First-principles data

KLaTi2O6 (space group Pmm2), -2.4% uniaxial strain along [001] by DFT (PBE) → lattice constant a 3.940 Å, lattice constant b 7.903 Å, lattice constant c 3.905 Å, density 5.049 g/cm³, mean distance to the nearest neighbour 2.096 Å, shortest distance from Ti to its first shell of neighbours 1.916 Å